According to DD-r2SCANH, CdAg2SiO4 in I-42m has a calculated band gap of 2.39 eV. At the hybrid DFT (HSE06) level, RhRuCaAs2 in I-4m2 shows a calculated band gap of 0.00 eV. According to HISS, Ag6Si in C2/m has a calculated band gap of 0.00 eV. According to TASK, CdHgZn2S4 in P3m1 has a calculated band gap of 1.97 eV. According to hybrid DFT (HSE06), chalcopyrite ZnSiSb2 has a calculated band gap of 1.17 eV. According to DFT-LDA, WNi2Au in P4/mmm (on the lattice of WNi2Cu) has a calculated band gap of 0.00 eV. According to evGW0@r2SCAN, Zn6S2TeSe3 in P1 has a calculated band gap of 2.82 eV. According to hybrid DFT (HSE06), ordered Sn0.125Ge0.25Si0.625 in P-42m has a calculated band gap of 0.73 eV. At the hybrid DFT (HSE06) level, Co4NbSc in F-43m (+2% biaxial (110) strain at constant perpendicular cell length) shows a calculated band gap of 0.00 eV. According to hybrid DFT (HSE06), Zr4CO3 in Pm-3m has a calculated band gap of 0.00 eV. At the DFT (r2SCAN) level, Al6Ga2Fe in P-62m shows a calculated band gap of 0.00 eV. At the hybrid DFT (HSE06) level, CrInO2 in R-3m (biaxial ε_∥ = +1.5%, (11-20) plane) (remark: doubtful) shows a calculated band gap of 0.53 eV. According to BEEF-vdW, NaBrF2 in P63/mmc has a calculated band gap of 1.57 eV. According to r2SCANh, ordered Mg0.75Zn0.25O in Pmmm (+2.4% biaxial (001) strain at constant perpendicular cell length) has a calculated band gap of 4.40 eV. At the hybrid DFT (HSE06) level, Al7P2As5 in R3m shows a calculated band gap of 2.08 eV. At the HISS level, Ca2SrF6 in P-31m (biaxial ε_∥ = +1.6%, (0001) plane) shows a calculated band gap of 9.82 eV.